Simulation summary

Q: What does RPBE//r²SCAN+rVV10 give for the reaction O-H* + AlHMe2 → O-AlMe2* + H2 (first ligand exchange) on hydroxylated m-HfO₂(1̄11) with 2.3 terminal and 2.3 bridging OH per nm² (1.31 nm² cell) (remark: r2SCAN+rVV10 missed its lab check on barriers)?
A: The transition-state energy above the adsorbed reactants is 0.62 eV, the TS energy relative to isolated reactants is -0.51 eV and the reverse energy barrier from the product state before desorption is 1.54 eV.

Q: What does r²SCAN on HSE06 geometries give for an aluminum–fluorine defect pair (Al_Zr–Fᵢ) in monoclinic zirconia (charge -1, spin 1/2, about C1 symmetry, nucleus: O with 1 O at 2.07 Å and 3 Zr at 2.09 to 2.18 Å, 2.07 Å from the atom with the most spin) (remark: this charge is never the stable one; in a test radical the isotropic part was over 25% off the all-electron value)?
A: The ¹⁷O hyperfine coupling (Axx + Ayy + Azz)/3 is -68.8 MHz and the uniaxial hyperfine constant b of the oxygen-17 nucleus (A∥ = a + 2b) is -59.4 MHz.

Q: What does r2SCAN meta-GGA give for the O atom (of those within 4 Å) whose 1s level changes most at an O vacancy holding two H (charge 0) in amorphous In-Ga-Zn-O (In:Ga:Zn = 3:1:1) (remark: such values missed their lab check; a learned potential made the glass; some sites aren't minima in HSE06; some sites include a lasting rearrangement of the glass)?
A: The site-averaged magnitude of C_Q for ¹⁷O (8 sites) is 3.66 MHz, the minimum magnitude of the ¹⁷O quadrupolar coupling constant C_Q over 8 sites is 2.25 MHz, the highest absolute value of C_Q(¹⁷O) across 8 sites is 5.72 MHz and the spread (1 s.d.) in the absolute value of the nuclear quadrupole coupling constant C_Q of ¹⁷O among 8 sites is 1.22 MHz.

Task: estimate the DD-PBE0 on HSE06 geometries result for substitutional nickel on the silicon site (Ni_Si) in disilicon dinitride oxide [Cmc2₁, #36] (charge +1, spin 5/2, about C1 symmetry, nucleus: Si with 1 O at 1.61 Å and 3 N at 1.71 to 1.76 Å, 3.12 Å from the atom with the most spin).
Answer: Voronoi spin population of the atom 0.005 electrons

Q: What does ωB97M-V/SMD//B3LYP-D4 give for the fourth transition state in the aqueous cleavage of the Si-Si bond of SiF3-Si(SiH3)2GeH3 (a cluster model of SiGe) by HF2⁻ (3 further explicit waters, etchant at 1 mol/L, associative path; at this point: H transfer)?
A: The intrinsic atomic orbital (IAO) charge on the Si center is 2.10 e and the q_IAO(leaving Si) is -0.36 e.

Q: What does DD-PBE0 on HSE06 geometries give for a magnesium–nitrogen defect pair (Mg_Al–N_O) in alpha-alumina (charge 0, spin 1, about C1 symmetry, nucleus: O with 4 Al at 1.86 to 1.99 Å, 2.58 Å from the atom with the most spin)?
A: The ¹⁷O hyperfine coupling (Axx + Ayy + Azz)/3 is -6.57 MHz, the uniaxial hyperfine constant b of the oxygen-17 nucleus (A∥ = a + 2b) is -4.64 MHz, the ¹⁷O quadrupole coupling constant is 2.06 MHz and the Voronoi spin population of the atom is 0.047 electrons.

Q: What does r2SCAN meta-GGA give for interstitial silver diffusion in trimolybdenum silicide [Pm3̄n, #223]?
A: The Bader charge of Ag in the lowest-energy configuration is -0.74 e, the Ag magnetic moment in the lowest-energy configuration is 0 Bohr magnetons, the ΔV_rel (ground state) is 25.4 Å³, the shortest Ag-Si distance in the lowest-energy state is 2.38 Å and the shortest Ag-Mo distance in the lowest-energy state is 2.74 Å.

Q: What does rev-vdW-DF2 give for the reaction Al(CH2CHCH2)(N(CH3)2)2* → Al(N(CH3)2)2* + CH2CHCH2* on Al-terminated Ni2Al3(10-11) (remark: this method missed its lab check; the barrier may be too low, as DFT didn't follow the whole path; the barrier may be far too high, as the path may not begin at the reactant's lowest pose)?
A: The forward barrier Ea,fwd, referenced to the adsorbed reactant is 0.64 eV and the transition-state energy referenced to the vapour-phase reactant is -2.79 eV.

Q: What does r²SCAN+rVV10 give for the etch step (*Ge)3GeCl + H2O(g) → (*Ge)2GeCl(OH) + *GeH (H2O breaking the Ge-Ge back bond) on Ge(111) with one H bonded to every outermost Ge atom (1.25 nm² cell) (remark: this method missed its lab check on barriers)?
A: The ΔE‡ relative to the adsorbed state is 2.16 eV, the transition state energy with respect to the separated reactants is 1.94 eV and the activation energy of the reverse reaction is 1.18 eV.

Task: estimate the RPBE//rev-vdW-DF2 result for the reaction H2O2* + O* → OOH* + OH* on Mo(110) precovered with 10.7 O per nm² (1.12 nm² cell) (remark: an adsorbed state may be short-lived; the layer has a lower arrangement that the search missed; the layer rearranges into a higher form than its reference, and a lower one may exist; only an estimate, as no saddle converged).
Answer: barrier height from the separately adsorbed reactants 0.85 eV

Task: estimate the HSE06 hybrid DFT result for substitutional iridium on the tellurium site (Ir_Te) in alpha-tellurium dioxide.
Answer: nearest-neighbor Ir-O distance (charge state -1) 1.93 Å, Δr(Ir) from the lattice site, q = -1 0.23 Å, nearest-neighbor Ir-O distance (charge state -2) 1.95 Å, Δr(Ir) from the lattice site, q = -2 0.67 Å, nearest-neighbor Ir-O distance (charge state -3) 2.05 Å and Δr(Ir) from the lattice site, q = -3 0.71 Å

Task: estimate the r2SCAN meta-GGA result for an O atom (neighbours Ga at 1.91 Å (which has 4 O), Zn at 1.98 Å (4 O), Zn at 2.12 Å (4 O), Zn at 2.13 Å (5 O); 2.46 Å from the defect) at an O vacancy (charge +2; the missing O was bonded to 1 In, 1 Ga and 2 Zn; nearest metals Zn at 1.5 Å, Ga at 2.3 Å, In at 2.4 Å, Ga at 3.2 Å and Zn at 3.3 Å) in low-density amorphous InGaZnO₄ (5.53 g/cm³) (remark: not checked against measurements; a learned potential made the glass; without the cell's charged background, about 0.2 eV higher per unit of positive charge; with the core hole its sign may differ).
Answer: initial-state contribution to the O 1s binding energy shift from the average over O atoms in the defect-free film 0.50 eV and initial-state O 1s core-level binding energy shift relative to the same atom in the defect-free structure 0.89 eV

Q: What does r²SCAN + harmonic transition-state theory give for interstitial phosphorus diffusion in tantalum carbide [Fm3̄m, #225] (at rest P takes a site of C and pushes that atom out, under 1 bar each of PH3 and H2, as if the solution stayed dilute and no compound formed) (remark: not checked against measurements; the small cell strains the interstitial, raising its energy; the small cell strains the saddle, raising its energy; reaching this path from the most stable site may cost more)?
A: The common logarithm of the permeability coefficient in atoms per metre per second at 100 °C is -110.4, the common logarithm of the permeability coefficient in atoms per metre per second at 400 °C is -51.0 and the common logarithm of the permeability coefficient in atoms per metre per second at 800 °C is -23.4.

Task: estimate the PBEsol ΔSCF on HSE06 geometries result for an O atom (bonded to 1 H at 0.98 Å, 1 Si at 1.64 Å and 1 Hf at 2.30 Å; bonded to the added H; 0.7 Å into the amorphous SiO2 from the interface) at an O vacancy with added H (charge +3; 1.4 Å into the amorphous SiO2 from the interface) in a stack of orthorhombic Hf₀.₅Zr₀.₅O₂(100) slab supported on non-crystalline SiO₂ (remark: atoms' shifts narrowly missed their lab check; one small model of the interface; the alloy is an ordered stand-in; includes a wider rearrangement of the stack; atoms move off their sites; the passivant doesn't stay bonded at the defect; includes this model's interface dipole).
Answer: O 1s XPS shift relative to the mean line of pristine orthorhombic Hf₀.₅Zr₀.₅O₂ 3.11 eV, O 1s shift, initial-state part, relative to the mean line inside the defect-free orthorhombic Hf₀.₅Zr₀.₅O₂ 1.73 eV and final-state relaxation contribution to the O 1s binding energy shift relative to the average for atoms inside pristine orthorhombic Hf₀.₅Zr₀.₅O₂ 1.38 eV

Q: What does r2SCAN meta-GGA give for heavily doped AlAs (F-43m) with 3.12% substitution of As by Te ([Te] = 6.8×10²⁰ cm⁻³) (periodic array of neutral dopants, at the undoped r2SCAN lattice, no spin-orbit coupling) (remark: the same calculation in HSE06 missed its lab check)?
A: The computed ΔEg on doping (host-like band edges) is -0.001 eV.

Q: What does HSE06 hybrid DFT give for N on Si's site near the interface of pseudomorphic Si0.75Ge0.25 on Si(001) (7.2 Å into the Si from interface 1, at a site bonded to 4 Si) (remark: one site in one model)?
A: The net spin magnetic moment in charge state +1 is 0.00 Bohr magnetons, the closest-neighbor bond length of the N atom, to Si, charge state +1 is 2.010 Å and the atomic charge of N in the intrinsic atomic orbital basis, charge state +1 is -0.79 e.